First-principles data

orthorhombic PdK₂Br₃Cl in Amm2 by DFT-PBEsol => mean electron effective mass 0.77 m_e
rhombohedral AgSr₂O₂Br in R-3m by DFT-PBEsol => mean electron effective mass 0.54 m_e
K3Rb2AuO2Te in P-4m2 by DFT (r2SCAN) => mean electron effective mass 0.94 m_e
SnWO5 in C2 by MS2 => mean electron effective mass 1.29 m_e
α-MoNiO₄, ε_biax = +1.6% in the (100) plane by DFT-PBEsol => mean electron effective mass 1.88 m_e
half-Heusler TiPtGe in F-43m, +2.4% shear strain between [001] and [110] by DFT (r2SCAN) (remark: doubtful) => mean electron effective mass 0.57 m_e
ScN in P42/mnm, on the lattice of GaN by DFT (r2SCAN) => mean electron effective mass 0.48 m_e
monoclinic As₂S₃ in P2₁/m by PBEsol+D3(BJ) => mean electron effective mass 0.15 m_e
tetragonal CClP in I4mm, 1.5 GPa by PBEsol+D3(BJ) => mean electron effective mass 0.82 m_e
orthorhombic Pb₃BaS₄ in Cmmm by DFT-PBEsol (remark: doubtful) => mean electron effective mass 0.16 m_e
orthorhombic AsNO in I2₁2₁2₁, using the PNO cell parameters by r²SCAN-L => mean electron effective mass 0.41 m_e
Ca2ZnO3 in P-3m1 by mBEEF => mean electron effective mass 0.43 m_e
tetragonal NbZnAgO₄ in I-4, ε_biax = -1.5% in the (001) plane by DFT (LDA) => mean electron effective mass 0.64 m_e
trigonal W₂ZrS₈ in P-3m1 by rev-vdW-DF2 => mean electron effective mass 0.85 m_e
rhombohedral RhLuH₆ in R-3m by TPSS (remark: doubtful) => mean electron effective mass 0.53 m_e
trigonal Al₆Se₅S in P3m1 by PBEsol+D3 => mean electron effective mass 0.52 m_e
CsNa2P in R-3m by hybrid DFT (HSE06) => mean electron effective mass 0.17 m_e
wurtzite CuH by PBEsol+D3 => mean electron effective mass 0.42 m_e
monoclinic C₅FeO₅ in C2/c, 1 GPa by rVV10 (remark: doubtful: two programs disagree under rVV10) => mean electron effective mass 4.45 m_e
In3GaV4O16 in C2 by DFT (r2SCAN) (remark: doubtful) => mean electron effective mass 2.60 m_e
Cd2Al3GaTe8 in C2 by SCAN (remark: doubtful) => mean electron effective mass 0.50 m_e
trigonal InHgTeI in P3m1, +1.6% biaxial strain parallel to (0001), zero out-of-plane strain by MGGAC => mean electron effective mass 0.20 m_e
MnRh2S4 in Fd-3m by AM05 => mean electron effective mass 0.37 m_e
triclinic C₁₄H₁₀N₄O₄ in P-1, -2.4% strain applied along the [100] axis by rVV10 => mean electron effective mass 3.31 m_e
triclinic C₁₄H₁₂N₂O₄ in P-1, 6 GPa by GLLB-SC (remark: doubtful) => mean electron effective mass 3.72 m_e
monoclinic C₁₈H₁₂N₂S₂ in C2 by GLLB-SC => mean electron effective mass 2.95 m_e
monoclinic Sc₃YLi₄Te₈ in C2/m by HISS+SOC => mean electron effective mass 0.40 m_e
tetragonal Fr₂AsOF₅ in I4mm, -1.6% strain applied along the [110] axis by r²SCAN+D4 => mean electron effective mass 0.66 m_e
rhombohedral GaBiO₃ in R-3c by MS0 => mean electron effective mass 0.42 m_e
monoclinic Cd₂Ag₃PO₆ in C2/m by hybrid DFT (HSE06) => mean electron effective mass 0.35 m_e
rhombohedral Al₂MgO₄ in R3m, -2.4% strain applied along the [11-20] axis by hybrid DFT (HSE06) => mean electron effective mass 0.43 m_e
Al2Se3S2 in Cm by optB88-vdW => mean electron effective mass 0.61 m_e